## MgGeN2 (space group Cm)
r2SCAN results
elastic constant (C44): 94.9 GPa
elastic constant (C55): 106 GPa
elastic constant (C66): 58.2 GPa
elastic constant (C15): 6.5 GPa
elastic constant (C25): 32.1 GPa
elastic constant (C35): -38.1 GPa

## Sc2ZrPt2 (space group P4/mbm, #127)
r2SCAN results
plasma frequency: 3.11 eV
rms Fermi velocity: 2.89 ×10⁵ m/s
resistivity times mean free path: 15.5 ×10⁻¹⁶ Ω m²
lowest plasma frequency: 3.03 eV
highest plasma frequency: 3.27 eV
resistivity times mean free path along best axis: 13.8 ×10⁻¹⁶ Ω m²

## NaScNp2O8 (space group Cmmm)
r2SCAN shifted to the HSE06 gap results
refractive index at long wavelengths: 2.14
electronic permittivity: 4.57
refractive index at 589 nm: 2.21
birefringence at long wavelengths: 0.329
birefringence at 589 nm: 0.378
Abbe number: 21

## LaNiCuGe2 (space group P4/nmm)
r2SCAN results
interband ε2 (3 eV): 12
interband ε2 (5 eV): 8.7

## SnAs3 (space group R-3m, #166)
r2SCAN results
absorption of a small sphere in water (400 to 700 nm): 9.8 μm²/μm³
absorption of a small sphere in water (700 to 1350 nm): 5.8 μm²/μm³

## Cs8CmO6 (space group P-1, #2)
r2SCAN+rVV10 results
electrons per atom (filled shells, Cs 5p): 5.9
band centre from the valence band top (filled shells, Cs 5p): -9.09 eV
electrons per atom (filled shells, Cm 6d): 1.5
band centre from the valence band top (filled shells, Cm 6d): -2.09 eV
electrons per atom (filled shells, Cm 5f): 6.9
band centre from the valence band top (filled shells, Cm 5f): -1.63 eV

## NaMnPaSe4 (space group Imma)
HSE06 results
calculated least direct gap: 2.01 eV
calculated band gap with spin-orbit coupling: 1.78 eV

## ThFeAsN (space group P4/nmm, #129)
r2SCAN results
magnetic moment: 0.00 μB per atom